Computed values

According to DFT (r2SCAN), W$_{15}$Rh$_{48}$Cu (Fmm2) has a bulk modulus of 307 GPa.
At the r2SCAN+rVV10 level, α-hafnium metal(10$\bar{1}$1) surface shows a surface energy of 2.2 J/m2.
According to DFT (r2SCAN), RbScS$_2$ (R$\bar{3}$m) has a bulk modulus of 52 GPa.
According to DFT (r2SCAN), SrMg$_6$Ga$_2$ (P4/mmm) has a shear modulus of 27 GPa and a Young's modulus of 67 GPa.